First-principles data

Formula & Space group & Theory & Result \\
\hline
LaMgInBi$_{3}$ & P2$_{1}$/m, no. 11 & r2SCAN+rVV10 & states at the Fermi level 0.26 per eV per atom \\
ScTiP$_{2}$ & R$\bar{3}$m, no. 166 & r²SCAN & nearest neighbours (Ti–P) 2.52 Å; nearest neighbours (Sc–P) 2.62 Å \\
BaCa$_{2}$LaIr & P4/mmm, no. 123 & r²SCAN & volume 37.6 Å³ per atom \\
CuCdAlTe$_{3}$ & Cm, no. 8 & r2SCAN+rVV10 & elastic constant (C11) 89.6 GPa; elastic constant (C12) 30.2 GPa; elastic constant (C13) 37.7 GPa; elastic constant (C22) 84.9 GPa; elastic constant (C23) 39.5 GPa; elastic constant (C33) 80.2 GPa \\
Bi$_{2}$MgO$_{4}$ & C2/m, no. 12 & r²SCAN & distance to the next valence band 0.07 eV \\
Ra$_{2}$SrSc$_{2}$O$_{6}$ & I4/mmm, no. 139 & r²SCAN & nearest neighbours (Sc–O) 1.98 Å; nearest neighbours (Sr–O) 2.64 Å; nearest neighbours (Ra–O) 2.83 Å \\
PdCuAuIn & F-43m & r²SCAN & nearest neighbours (Cu–Au) 2.75 Å; nearest neighbours (Pd–Cu) 2.75 Å; nearest neighbours (Pd–In) 2.75 Å \\
AmSe$_{2}$I$_{2}$ & P$\bar{1}$, no. 2 & HSE06 & calculated least direct gap 0.55 eV \\
CaRhAu & Imma, no. 74 & r²SCAN & states at Fermi level with spin-orbit coupling 0.68 per eV per atom \\
K4OBr2 & I4/mmm & r2SCAN+rVV10 & elastic constant (C11) 44.2 GPa; elastic constant (C12) 5.5 GPa; elastic constant (C13) 9.3 GPa; elastic constant (C33) 42.8 GPa; elastic constant (C44) 5.6 GPa; elastic constant (C66) 8.5 GPa \\
LaPdZn$_{3}$ & Cmcm, no. 63 & r²SCAN & interband ε2 (3 eV) 6.9; interband ε2 (5 eV) 6.3 \\
Hf2V3Ru & P63/mmc & r²SCAN & volume 16.1 Å³ per atom \\